NaYSi2O6 (P2_1/c) by G0W0 with the Bethe-Salpeter equation (from r2SCAN) -> theoretical G0W0+BSE optical gap 7.13 eV, lowest direct excitonic transition energy from G₀W₀ and the Bethe–Salpeter equation 7.13 eV, theoretical electron–hole binding energy counted in the optical gap E_opt 0.82 eV